With r2SCAN on r2SCAN+rVV10 geometries, we obtain for an I atom (bonded to Hf of the surface; accepting an H bond from O) of reacted HfI4 (split into HfI3 (on Hf and O) and I (on Hf)) on HfO₂(1̄11) (monoclinic, hydroxylated, 2.3 terminal OH nm⁻² + 2.3 bridging OH nm⁻²) (coverage 0.76 per nm²) (remark: other products may be lower) a Bader charge of I (ground state) of -0.59 e, a Bader charge of I (with the core hole, counting its charge) of 0.11 e and an adsorbate's gain of Bader electrons with the core hole (which overstates the charge transfer) of 0.24.
Calculations on the I–vacancy complex in W in No. 229 (I next to 14 W) with r2SCAN yield a Bader charge of I of -0.56 e and a Bader volume of I of 19.4 Å³.